Computed values

Calculations on Ba₅Sr₄ (100) (I4/mmm) (21.5 Å thick layer) with hybrid DFT (HSE06) (remark: doubtful: it includes the strain energy of another functional's geometry) yield a surface energy γ of 0.31 J/m2.
With hybrid DFT (HSE06), we obtain for As₂Ga₂In₃Sb₃ (100) (I4̄m2) (6.6 Å thick layer) (remark: doubtful: it includes the strain energy of another functional's geometry) a surface energy γ of 0.50 J/m2.